Computed values

Within DFT (r2SCAN), KCu3Cr6O12 (P-62m, hexagonal) (remark: the magnetic order is undecided) is found to have a maximum local moment m_max of 2.23 μ_B, a spontaneous magnetization of 0.69 T, an absolute value of the spin polarization at EF of 100 % and an energy of the lowest non-ferromagnetic order relative to the ferromagnetic state of 0.0 meV per magnetic atom.

Within DFT (r2SCAN), H at an interstitial site (H_i) in Tm2ZrNi2 (C2/m, monoclinic) (remark: 4f moments left out) is found to have a single-atom hydrogen binding energy in the host of 0.99 eV, a relaxation volume of one H interstitial of 1.5 Å3 and a net spin moment change of the simulation cell after inserting one hydrogen atom of -1.4 μ_B.

Within DFT (r2SCAN), a neutral missing Pt atom (v_Pt) in Hf2Pt2AlSb (I-42d, tetragonal) is found to have a total magnetic moment change ΔM upon vacancy formation of 0.00 μ_B.

LiAsTeO6 (P-31c, trigonal) (face: (0 0 1)) was studied in r2SCAN, with faces that a learned potential relaxed and DFT didn't, where its formation energy of a 5 nm nanoparticle from MLIP-relaxed slabs (no DFT relaxation) equals -1.297 eV per atom.

Sc5Zr2WN8 (C2/m, monoclinic) was studied in RPBE, where its energy of oxygen adsorption with the revised Perdew–Burke–Ernzerhof (RPBE) functional equals -1.46 eV.

NaAlI4 (Pnma) was studied in hybrid DFT (HSE06), where its calculated band gap equals 4.49 eV.

Within DFT (r2SCAN), LaMgNTe(11-20) (R3m, rhombohedral) (remark: on (11−20), next to La, Mg and N) is found to have a r2SCAN dissociative adsorption energy of H2 (adjacent fragments) of -0.69 eV.

Within DFT (r2SCAN), ZnBe4S5 (P21, monoclinic) is found to have a cell volume per atom of 15.4 Å³ per atom.

tricalcium divanadate(20-1) (C2/m, monoclinic) was studied in DFT (r2SCAN), where its ionization potential equals 5.51 eV.

Within DFT (r2SCAN), andalusite-type Al2GeO5(110) is found to have an ionization potential of 7.88 eV.

Within DFT (r2SCAN), LiCo4O8 (F-43m, cubic) is found to have a mass per unit volume of 4.97 g/cm^3, an energy of cohesion of 4.60 eV per atom and an electronic density of states at the Fermi level N(EF) of 0.552 per eV per atom.

Within r2SCANh, Ba24Mo7SeO48 (P-1, triclinic) is found to have a formation energy per atom of -2.70 eV per atom.

Hf3AsS3 (P63/m, hexagonal) was studied in DFT (r2SCAN), where its shear elastic modulus equals 42 GPa and its Young's modulus of elasticity equals 105 GPa.

Within DFT (r2SCAN), CuSb(001) (Pmma, orthorhombic) is found to have a work function φ of 4.39 eV.

Within DFT (r2SCAN), WTeS (P63mc, hexagonal) is found to have a mass per unit volume of 8.53 g/cm^3, an energy above the lowest-energy combination of other phases of 90 meV/atom and an energy of cohesion of 4.82 eV per atom.

Within hybrid DFT (HSE06), Rb3MnCr4Sb2O14 (P-1) is found to have a calculated band gap of 3.61 eV.